DFT results

compound	space group	system	method	remark	surface formation energy [J m⁻²]
Cr2CoB2	P4/mbm	(101) surface, 7.8 Å film	GGA-PBEsol	doubtful	3.98
Hf3Cu (110) surface	P4/mmm, #123	4.4 Å thick	MS-PBEl	doubtful: it includes the strain energy of another functional's geometry	1.71
HfZr2SiC4 (11-20) surface	P3m1, #156	3.4 Å thick	vdW-DF2	doubtful: it includes the strain energy of another functional's geometry	1.14
Mg2Pd5Al (100) surface	Pbam, #55	5.4 Å thick	HSE	doubtful: it includes the strain energy of another functional's geometry	1.51